First-principles data

1. gaseous SiCl2(hmds), name: (bis(trimethylsilyl)amido)dichlorosilicon: ωB97M-V//ωB97X-D3(BJ) (remark: not checked against measurements) AEA 2.47 eV
2. gaseous GaCpMe2, name: (cyclopentadienyl)dimethylgallium: PBE0-D3(BJ)//ωB97X-D3(BJ) (remark: not checked against measurements) AEA 0.15 eV, VDE (anion) 1.18 eV